{"compound": "Cu", "space_group": "#225", "system": "adsorbed atomic Cl on the (100) surface, Cl adsorbed at the step and coordinated to 2 Cu in the edge row and 2 Cu in the terrace, on unreconstructed stepped (9 -1 1) with 11.4 Å terraces and steps parallel to [011], one Cl every 7.6 Å along the step", "method": "GGA-PBEsol", "remark": "converged only to about 0.04 eV", "work function change relative to the clean surface [eV]": 0.07}